Calculated properties

r²SCAN+rVV10 predicts that BaGa2Se2S2 in Cccm, No. 66 (evaluated at temperature T = 600 K) has a frequency below which heat is carried (50%) of 39 cm-1 and a frequency below which heat is carried (90%) of 151 cm-1.